r²SCAN run on Sn6Se4S (C2) finished: DOS within ~0.4 eV of E_F = 0.310 states/eV per atom
r²SCAN run on CdNiF4 (#65), (100) slab, slab thickness = 10.4 Å finished: ionization energy = 7.7 eV